When a foreign In atom on the (0001) crystal face of Ru (P63/mmc) (unreconstructed vicinal (01-19) surface, close-packed A-type step (square microfacet), alternating A and B steps, average terrace width 10.5 Å, one In per 8.1 Å of step length, In adatom at an hcp hollow site on the terrace) is calculated with PBEsol (remark: converged only to about 0.04 eV), the change in work function (Φ − Φ_clean) is -0.17 eV.